Simulation summary

- ZrAgGa2 (P4/mmm), at 6 GPa: r²SCAN+SOC density of states N(E) averaged over approximately E_F ± 0.2 eV 0.319 states/eV per atom, mean magnitude of the group velocity on the Fermi surface 6.901 10⁵ m/s
- BaCu3Si (R3m): BEEF-vdW density of states N(E) averaged over approximately E_F ± 0.2 eV 0.329 states/eV per atom
- RhPt (P4/nmm): DFT (PBEsol) density of states N(E) averaged over approximately E_F ± 0.2 eV 1.637 states/eV per atom, mean magnitude of the group velocity on the Fermi surface 3.481 10⁵ m/s, shear modulus (VRH average) 121.9 GPa, Hill Young's modulus E_H 321.1 GPa, C11 487.4 GPa, C12 171.3 GPa
- MnCuGa (P63/mmc): DFT (r2SCAN) density of states N(E) averaged over approximately E_F ± 0.2 eV 0.485 states/eV per atom, near-E_F spin polarization -54.30 %, highest spin moment of any atom 3.804 Bohr magnetons
- ordered Ta0.5Nb1.5CP (P3m1): HSE12+SOC density of states N(E) averaged over approximately E_F ± 0.2 eV 0.258 states/eV per atom
- Cr2In (I4/mmm): WC density of states N(E) averaged over approximately E_F ± 0.2 eV 0.923 states/eV per atom, mean magnitude of the group velocity on the Fermi surface 2.818 10⁵ m/s
- AuMnS2 (R-3m), in the unit cell of AuCoS2: LDA+SOC density of states N(E) averaged over approximately E_F ± 0.2 eV 0.316 states/eV per atom, highest spin moment of any atom 1.894 Bohr magnetons, largest single-atom μ_orb (magnitude) 0.021 Bohr magnetons
- SrMgZnGa2 (I-4m2), at 3 GPa: DFT (r2SCAN) density of states N(E) averaged over approximately E_F ± 0.2 eV 0.379 states/eV per atom
- LaPd3Si (P4mm): hybrid DFT (HSE06) density of states N(E) averaged over approximately E_F ± 0.2 eV 0.405 states/eV per atom
- BaSrCa2Zn (P4/mmm): r²SCAN+SOC density of states N(E) averaged over approximately E_F ± 0.2 eV 1.237 states/eV per atom
- HfGaAs (P4/nmm): DFT (PBEsol) density of states N(E) averaged over approximately E_F ± 0.2 eV 0.563 states/eV per atom, shear modulus (VRH average) 47.08 GPa, Hill Young's modulus E_H 124.2 GPa, C11 188.0 GPa, C12 109.1 GPa, C13 69.02 GPa
- Zr6PdSb (Pm-3): DFT (PBEsol) density of states N(E) averaged over approximately E_F ± 0.2 eV 0.785 states/eV per atom, shear modulus (VRH average) 55.11 GPa, Hill Young's modulus E_H 143.3 GPa, C11 220.6 GPa, C12 69.47 GPa, C44 44.53 GPa